Calculated properties

[DFT-PBEsol] CuCo (P-3m1, No. 164): formation energy from the elements = 0.2 eV/atom
[TM] PuSb (P4/mmm): formation energy from the elements = -0.9 eV/atom [lab value: PuSb (Fm-3m): formation enthalpy -150 kJ/mol (298 K)]